Simulation summary

TiTa5Fe6 (space group Immm) by r2SCAN → product of resistivity and electron mean free path along the least favourable axis 11.6 ×10⁻¹⁶ Ω m², transport spin polarization Pt 49 %
Y3ScPd4 (space group Pmmm) by r2SCAN → product of resistivity and electron mean free path along the least favourable axis 12.3 ×10⁻¹⁶ Ω m²
Sc2Ir3Si (space group P6_3/mmc) by r2SCAN → product of resistivity and electron mean free path along the least favourable axis 26.2 ×10⁻¹⁶ Ω m²
Sr2PbGe2 (space group Cmmm) by r2SCAN → product of resistivity and electron mean free path along the least favourable axis 31.1 ×10⁻¹⁶ Ω m²
Mg8In3 (space group P-1) by r2SCAN → product of resistivity and electron mean free path along the least favourable axis 19.1 ×10⁻¹⁶ Ω m²
Tl8Pb (space group I4/mmm) by r2SCAN → product of resistivity and electron mean free path along the least favourable axis 12.7 ×10⁻¹⁶ Ω m²
BaSr2Ni (space group Pnna) by r2SCAN → product of resistivity and electron mean free path along the least favourable axis 110 ×10⁻¹⁶ Ω m²
La5CoAg (space group C2/c) by r2SCAN → product of resistivity and electron mean free path along the least favourable axis 42.4 ×10⁻¹⁶ Ω m²
La2AuGa3 (space group Fmmm) by r2SCAN → product of resistivity and electron mean free path along the least favourable axis 32.8 ×10⁻¹⁶ Ω m²
KCuSe3 (space group C2/c) by r2SCAN+rVV10 → product of resistivity and electron mean free path along the least favourable axis 125 ×10⁻¹⁶ Ω m²
Sc5CoPt4 (space group P4/mmm) by r2SCAN → product of resistivity and electron mean free path along the least favourable axis 46.4 ×10⁻¹⁶ Ω m²
YPd4Au5 (space group C2/m) by r2SCAN → product of resistivity and electron mean free path along the least favourable axis 24.2 ×10⁻¹⁶ Ω m²
LaMgGa2Al2 (space group P-3m1) by r2SCAN → product of resistivity and electron mean free path along the least favourable axis 60.6 ×10⁻¹⁶ Ω m²
La4SiBi2 (space group I-42d) by r2SCAN+rVV10 → product of resistivity and electron mean free path along the least favourable axis 61.4 ×10⁻¹⁶ Ω m², transport spin polarization Pt 17 %
Mn4AuAlC2 (space group P-6m2) by r2SCAN → product of resistivity and electron mean free path along the least favourable axis 63.2 ×10⁻¹⁶ Ω m²
Yb7Au3 (space group P6_3mc) by r2SCAN → product of resistivity and electron mean free path along the least favourable axis 38.0 ×10⁻¹⁶ Ω m²
Sr2MgAl2 (space group Immm) by r2SCAN → product of resistivity and electron mean free path along the least favourable axis 43.3 ×10⁻¹⁶ Ω m², transport spin polarization Pt 5 %
LaNi2BiAs (space group P4/nmm) by r2SCAN → product of resistivity and electron mean free path along the least favourable axis 44.9 ×10⁻¹⁶ Ω m²
Hf2Zr3P2Te4 (space group R-3m) by r2SCAN+rVV10 → product of resistivity and electron mean free path along the least favourable axis 216 ×10⁻¹⁶ Ω m²
CeScSb (space group I4/mmm) by r2SCAN+rVV10 → product of resistivity and electron mean free path along the least favourable axis 58.1 ×10⁻¹⁶ Ω m², transport spin polarization Pt 37 %
CaMg2Rh (space group Pnma) by r2SCAN → product of resistivity and electron mean free path along the least favourable axis 20.7 ×10⁻¹⁶ Ω m²
Sr2Mg (space group P4/mmm) by r2SCAN → product of resistivity and electron mean free path along the least favourable axis 22.4 ×10⁻¹⁶ Ω m²
Y2Co2In (space group C2/c) by r2SCAN → product of resistivity and electron mean free path along the least favourable axis 26.8 ×10⁻¹⁶ Ω m²
Mg4Pt5Sb4 (space group R3m) by r2SCAN → product of resistivity and electron mean free path along the least favourable axis 31.6 ×10⁻¹⁶ Ω m²